Calculated properties

With SCAN, we obtain for beta-lithium gallate (remark: doubtful: it includes the strain energy of another functional's geometry) a formation enthalpy of -2.2 eV/atom.
With vdW-DF-cx, we obtain for the (110) vacancy-ordered double perovskite cesium hexachlorostannate surface (film thickness 14.6 Å) a conduction band minimum below the vacuum level of 4.5 eV.